According to DD-PBE0 on HSE06 geometries, the Nb_Hf–N_O complex in m-HfO2 (charge +1, spin 1/2, on the O site with 3 Hf at a mean 2.08 Å, about C1 symmetry, nucleus: Hf with 6 O at 2.02 to 2.25 Å and 1 N at 2.23 Å, 2.23 Å from the atom with the most spin) (remark: hardly checked against measurements for such a metal; this charge is never the stable one; the isotropic part lacks core polarization) has a ¹⁷⁷Hf Fermi contact hyperfine interaction of -15.1 MHz and an axial part (A∥ − A_iso)/2 of the ¹⁷⁷Hf hyperfine tensor of -0.56 MHz.